- antimony interstitial in hydrogenated silicon nitride glass (SiN:H), 20 at.% hydrogen, charge 0, mean over cells' lowest sites: DD-PBE0 on r2SCAN geometries (remark: not checked against measurements; the glass is a bond-switching model) solution energy (atomic Sb reference) -0.50 eV
- adsorbate-free Ru(0001) against model SiOCH (methylated a-SiO2, 2.8 Si-bound CH3 and 1.4 OH per square nanometre), initial uptake of tricarbonyl(2,3-dimethylbutadiene)ruthenium after the inhibitor (dimethylamino)trimethylsilane (100 Pa; a full layer wherever it stays), precursor at 10 Pa: transition-state theory on optB88-vdW//r2SCAN+rVV10 (no better than guessing on published processes) (remark: r2SCAN+rVV10 missed its lab check on sticking probabilities; first steps on ideal surfaces, not a film's selectivity; one patch of a glass that a learned potential made; the limits are for a further step that takes 1 s or no time; the slab may have a lower form; this approach missed its lab check on selectivity; uptake on Ru(0001) is rough; uptake on SiOCH is rough) lower limit of the common logarithm of the Ru(0001)-to-SiOCH uptake-rate ratio at 250 °C 4.5, lower limit of the common logarithm of the Ru(0001)-to-SiOCH uptake-rate ratio at 350 °C 3.7, upper limit of log10 of the uptake rate on Ru(0001) over that on SiOCH at 250 °C 7.4, upper limit of log10 of the uptake rate on Ru(0001) over that on SiOCH at 350 °C 8.3
- H-terminated Si(110) (one H per top-layer Si atom), reaction B2H6 → B2H5* + H* (opening one of the surface's Si-Si bonds), 1.25 nm² cell, gas at 10 Pa: transition-state theory on HSE06-D3(BJ)//r2SCAN+rVV10 (remark: r2SCAN+rVV10 missed its lab check on sticking probabilities; with estimated vibrations) log10(k/s⁻¹) from the adsorbed state at 250 °C -13.8
- seventh transition state in the aqueous oxidation of the Si-Sn bond of SiF3-SnH3 (a cluster model of SiGeSn) by HO2⁻, 3 further explicit waters, etchant at 1 mol/L, multistep oxidation; at this point: Si-O breaks: B3LYP-D4/C-PCM length of the Si–Sn bond to the leaving group 2.623 Å, magnitude of the unstable-mode frequency 54 1/cm
- hydroxylated α-Al2O3(0001) surface with 15.3 bridging OH groups per nm², band of the bend of OH bonded to two Al (the 2nd highest in wavenumber of 3 such; 2 modes per cell) at the reacting site before the step O-H* + SiMe2(NMe2)2 → O-SiMe2(NMe2)* + HNMe2, 1.4 nm² cell: r2SCAN+rVV10 (remark: such values missed their lab check in r2SCAN+rVV10; less sure, as it couples to atoms that were held) mean harmonic wavenumber weighted by IR intensity 807 1/cm, harmonic vibrational frequency upon H-to-D isotopic substitution 637 1/cm
- Cu(111) with Ta in a quarter of its top layer: r2SCAN+rVV10 (remark: the added element's arrangement is assumed) WF 4.47 eV
- H added to a threefold-coordinated Si atom (bonded to three C) near the 4H-SiC(11-20)–SiO2 interface, 0.8 Å into the 4H-SiC from interface 1: HSE06 hybrid DFT (remark: one site in one model; shallow levels aren't counted; a lower structure may be missing) stable charge state across the 4H-SiC band gap 0.00 e
- aqueous [Ge(HO2)(OH)5]²⁻, octahedral, singlet, ligand bound by 1 O, protonated at O; ligand, in any protonation state: peroxide: B3LYP-D4/C-PCM with no outer waters Ge–O(ligand) bond length 1.984 Å, shortest Ge–O(hydroxo) bond distance 1.893 Å, longest Ge–OH bond length 1.945 Å
- the reaction Mo((CH3)3CN)2(HN(CH3)2)N* → Mo((CH3)3CN)2N* + HN(CH3)2* on Mo/N-terminated β-Mo2N(001): RPBE//rev-vdW-DF2 (remark: the program warned about an electronic state) activation energy from the adsorbed reactant 0.40 eV
- isolated neutral F–Kr diatomic system, lowest electronic state found, relative to the separate atoms: scalar-relativistic MP2 (remark: not checked against measurements) interatomic potential energy U(r) at r = 0.15 Å 10736.7 eV, interatomic potential energy U(r) at r = 0.2 Å 6248.5 eV, interatomic potential energy U(r) at r = 0.25 Å 4000.7 eV, interatomic potential energy U(r) at r = 0.3 Å 2635.6 eV, interatomic potential energy U(r) at r = 0.35 Å 1793.6 eV, interatomic potential energy U(r) at r = 0.4 Å 1260.1 eV
- gas-phase reaction SiMe3(NHEt) → SiMe3(NH2) + C2H4: transition-state theory on PBE0-D3(BJ) (remark: not checked against measurements) log10 k_uni (s⁻¹) in the high-pressure limit at 200 °C -18.0, log10 k_uni (s⁻¹) in the high-pressure limit at 300 °C -12.5, log10 k_uni (s⁻¹) in the high-pressure limit at 400 °C -8.7
- clean (110) surface of molybdenum, Mo(CO)6 adsorbed on a full inhibitor layer of bis(dimethylamino)dimethylsilane (bound by SiMe2(NMe2)2 → SiC6H17N2* + ½ H2; 2.0 per nm²), 1.54 nm² cell, gas at 10 Pa: transition-state theory on rev-vdW-DF2//r2SCAN+rVV10 (remark: not checked against measurements; with estimated vibrations) common logarithm of the fraction of sites occupied by the intact molecule at equilibrium at 250 °C, disregarding reactions -9.1
- amorphous In-Ga oxide (In:Ga = 3:1), O atom (neighbours In at 2.05 Å (which has 4 O), In at 2.11 Å (6 O), In at 2.13 Å (4 O); 2.97 Å from the defect) at an O vacancy holding one H (charge -1; as H on metal; the missing O was bonded to 2 In and 1 Ga; nearest metals In at 2.0 Å, In at 2.0 Å, In at 3.4 Å, In at 3.4 Å and In at 3.5 Å): LAK on r2SCAN geometries (remark: such values missed their lab check; a learned potential made the glass; metals trap two of the electrons, and in HSE06 such forms are almost never as stable as charge +1) ¹⁷O quadrupolar coupling constant C_Q 4.79 MHz, electric field gradient asymmetry parameter 0.35
- monoclinic ZrO2, space group P21/c, doped with barium (3.12% of cation sites) and containing 1.56% compensating oxygen vacancies, clamped to the polar phase's (001) plane at -3% biaxial strain, in its own lowest orientation, one quasi-random Zr31BaO63 cell: DFT (PBEsol) (remark: not checked against measurements) shortest pseudocubic lattice parameter 4.901 Å, middle pseudocubic lattice parameter 5.118 Å, maximum pseudocubic lattice parameter 5.419 Å
- SiO2 film on the Ge(001) substrate, Si atom (bonded to 1 H at 1.48 Å, 2 O at 1.60 to 1.63 Å and 1 Ge at 2.38 Å; 1.1 Å into the amorphous SiO2 from the interface) in a stack: PBEsol ΔSCF on HSE06 geometries (remark: atoms' shifts narrowly missed their lab check; one small model of the interface; the frozen core made Si's shifts 12% too large in test molecules) Si 2p binding energy shift relative to the average inside the amorphous SiO2 -1.75 eV, initial-state component of the silicon 2p chemical shift from the mean peak position inside the amorphous SiO2 -0.39 eV, final-state part of the Si 2p CLS (vs. a-SiO2 interior mean) -1.36 eV
- the gas-phase ligand exchange Ga(CH3)3 + SiH2I2 → Ga(CH3)2I + SiH2ICH3: transition-state theory with Eckart tunneling on ωB97M-V//ωB97X-D3(BJ) (remark: not checked against measurements) log10 of the bimolecular rate constant in cm³/(molecule·s) at 100 °C (high-pressure limit) -28.1, log10 of the bimolecular rate constant in cm³/(molecule·s) at 200 °C (high-pressure limit) -25.3, log10 of the bimolecular rate constant in cm³/(molecule·s) at 300 °C (high-pressure limit) -23.5, log10 of the bimolecular rate constant in cm³/(molecule·s) at 400 °C (high-pressure limit) -22.1